DFT results

At the GGA-PBE level, Ga4P3As in Cm (+3% uniaxial strain along [010], other dimensions held) shows a mean distance to the nearest neighbour of 2.404 Å, a shortest distance from P to its first shell of neighbours of 2.383 Å and a longest distance from P to its first shell of neighbours of 2.441 Å.